Computed values

Cr4Mo3 (space group C2/m), +2.25% biaxial strain in the (001) plane by DFT-PBEsol → electronic density of states near the Fermi level (within about 0.2 eV) 0.788 states/eV per atom, strain-induced change in total energy 17.89 meV atom⁻¹, mean in-plane stress (negative in compression) 9.794 GPa